With r²SCAN, we obtain for Cd₄PdPtCu₆ (space group R-3m, no. 166) a crystal density of 10.31 g/cm3, a ⟨dNN⟩ of 2.628 Å, a lattice parameter a of 4.919 Å, a c of 26.10 Å and an avg. distance from Cd to its 16 NNs of 2.999 Å.
With MACE-MPA-0 (machine-learned potential), we obtain for TiMnIrZn (space group F-43m, no. 216) a mean atomic volume of 14.2 A^3/atom.
With evGW0@r2SCAN, we obtain for LiNbO3-type zinc metastannate a theoretical widest DOS gap near the Fermi level EF of 3.340 eV and a theoretical energy gap between occupied and unoccupied states of 3.340 eV. Experimentally, ZnSnO3 (R3c) has a band gap of 3.4 eV.
With GGA-PBEsol, we obtain for TiNb₂As(110) surface (space group I-4, no. 82) (14.4 Å film) a surface energy σ of 1.84 J m-2.
Calculations on the (001) surface of FeRh2Al8 (space group Immm) (10.7 Å film) with HSE (remark: not the ground state; doubtful) yield an average DOS within approximately ±0.2 eV of the Fermi level of 0.217 states/eV per atom.
With GGA-PBEsol, we obtain for Y₄ScSb₅(100) surface (space group I4/m, no. 87) (4.8 Å film) an ionization potential (IP) of 4.19 eV.
Calculations on a neutral silicon vacancy (V_Si) (site 2 of 7) in ordered Ge₀.₁₈₇₅Si₀.₈₁₂₅ (space group P1, no. 1) (32-atom cell, Si-rich) with HSE (remark: doubtful: it includes the strain energy of another functional's geometry) yield a formation enthalpy of 3.97 eV.
Calculations on a neutral Te vacancy (site 7 of 9) in a sheet of Bi3InSb2Te9 (30-atom cell) with GGA-PBEsol yield an electron affinity (EA) of 4.54 eV.
Calculations on InGa2B2As5 (space group Cm) with HSE yield a theoretical energy gap between occupied and unoccupied states of 0.179 eV.
With GGA-PBEsol, we obtain for a neutral oxygen vacancy (V_O) (next to 1 Ni and 2 Pt) in a sheet of Pt₃NiO₈ (36-atom cell) an ionization potential (IP) of 7.03 eV.
With HSE, we obtain for RaPdO₂ (space group Cmcm, no. 63) a formation energy of -1.61 eV/atom.
With HSE, we obtain for thallium incorporated on the mercury sublattice (Tl_Hg) in stannite Cu₂HgGeTe₄ (1 in 4) (remark: doubtful: it includes the strain energy of another functional's geometry) a substitution energy of 0.56 eV.
Calculations on Hf₂Zr₃C₂N₃(110) surface (space group I4/mmm, no. 139) (6.9 Å film) with GGA-PBEsol yield an electron work function of 2.80 eV.
With HSE, we obtain for the (110) surface of MgZrRhIn (space group F-43m) (7.0 Å film) an electron work function of 3.85 eV.
With LDA, we obtain for ScZrSe₃ (space group P-6c2, no. 188) an average DOS within approximately ±0.4 eV of the Fermi level of 0.323 states/eV per atom.
With GGA-PBEsol, we obtain for rock-salt indium arsenide(001) surface (11.3 Å film) a surface energy σ of 0.38 J m-2. In experiments on InAs (F-43m), the surface energy is 0.43 J/m² (single crystal, (110) face, indentation).